First-principles data

1. CrOCl, sheet, -0.5% uniaxial strain in its plane, at right angles to a shortest lattice vector: LAK maximum spin magnetic moment on a single atom 2.911 μ_B